GGA-PBEsol run on monoclinic BaAl2O4 (barium aluminate) in P21/m (remark: doubtful) finished: hole effective mass mh* harmonically averaged over directions = 2.065 m0
r²SCAN run on AgAuCuSn in P21/m, (001) surface, 10.4 Å film finished: mean nearest-neighbor separation = 2.716 Å, slab thickness between the outermost nuclei = 9.791 Å, minimum distance between any two atoms = 2.675 Å
HSE run on tetragonal Ba2AuAg3Sn4 in P-4m2, point defect In(Au), 1-in-4 replacement finished: substitution energy E_sub = 0.0 eV
rev-vdW-DF2 run on monoclinic Ru3PtPd2Si3 in Pm, point defect V(Pt)^0, 36-atom simulation cell, with respect to the elemental phases (remark: doubtful: it includes the strain energy of another functional's geometry) finished: energy of formation = 1.2 eV